Simulation summary

| Crystal | Space group | Case | Functional | Remark | Result | lab value |
|---|---|---|---|---|---|---|
| ZnMn2SiS5 | C2221 | - | r2SCAN+rVV10 | - | computed smallest valence-to-conduction band separation at the same k-point 2.58 eV | - |
| C15 CaIr2 | Fd-3m | - | r²SCAN | - | net magnetic moment μ 0.15 μ_B/atom | - |
| YIF8 | P-1 | - | r2SCAN+rVV10 | - | ΔH_f -2.83 eV per atom | - |
| Sn2TcO6 | Pbcn | (010) face | r²SCAN | - | surface formation energy 1.56 J/m^2 | - |
| BeB10CAs2 | Cm | - | r2SCAN+rVV10 | - | net magnetic moment μ 0.00 μ_B/atom | - |
| V4Pd | I4/m | (310) face | r2SCAN+rVV10 | - | WF 3.93 eV | - |
| In2GeTe4 | P-3m1 | - | r2SCAN+rVV10 | - | ΔH_f -0.27 eV per atom | - |
| BeB9O13(OH)3 | P1 | - | r²SCAN | - | G-modulus 139 GPa; elastic modulus (E) 318 GPa | - |
| ScNbO3 | Cmc21 | - | r²SCAN | - | atomic volume 11.5 Å^3/atom | - |
| LiBiO3 | Pccn | - | G0W0@r2SCAN (with r2SCAN's spin-orbit coupling added) | - | computed lowest direct energy gap at the G0W0 level including spin–orbit interaction 1.84 eV; computed E_g,dir − E_g (G0W0+SOC) 0.03 eV | - |
| NiSn2O5 | Cc | - | r2SCAN+U+rVV10 | - | site magnetic moment (max.) 1.69 μ_B; magnetisation μ_0M 0.00 T; energetic preference for ferromagnetism over the lowest-lying alternative ordering -1 meV per magnetic atom | - |
| Y2MoO5 | C2/m | - | r²SCAN | - | computed energy gap 0.12 eV | - |
| Zn2OS | P21 | ISPIN = 1 | r2SCAN+rVV10 | - | computed energy gap 1.61 eV | ZnO0.5S0.5 (alloy): band gap = 2.6 eV (film) |
| Cd4Zn11Co2SnS18 | P3m1 | - | HSE06 | - | computed energy gap 1.84 eV | - |
| LiTiPtAl | F-43m | (110) face | r²SCAN | - | surface formation energy 2.06 J/m^2 | - |
| BiFeO3 | P213 | (201) face | r2SCAN+U | perhaps lowered by a distortion | surface formation energy 0.61 J/m^2 | - |
| KC12(PF6) | P-1 | - | r2SCAN+rVV10 | - | atomic volume 12.3 Å^3/atom | - |
| Ni2Pd2Cu | I4/mmm | (103) face | r²SCAN | - | surface formation energy 1.79 J/m^2 | - |
| ScAs3S6 | P-1 | - | r2SCAN+rVV10 | - | D_calc 2.98 g cm⁻³; formation energy with respect to competing phases 67 meV atom⁻¹; cohesive energy E_c 3.80 eV per atom | - |
| Y2Si2B | Amm2 | - | r²SCAN | - | ΔH_f -0.73 eV per atom | - |
| CdAl3Sb5 | P2/c | - | r2SCAN+rVV10 | - | atomic volume 30.8 Å^3/atom | - |
| ZnPtCrO3 | P3m1 | - | r2SCAN+U | - | atomic volume 11.4 Å^3/atom | - |
| V3NiSb5 | Fmmm | - | r2SCAN+rVV10 | - | net magnetic moment μ 0.00 μ_B/atom | - |
| NiScRhO5 | P21/c | - | r2SCAN+U | - | site magnetic moment (max.) 1.45 μ_B; magnetisation μ_0M 0.10 T; unsigned degree of spin polarisation at E_F 53 % | - |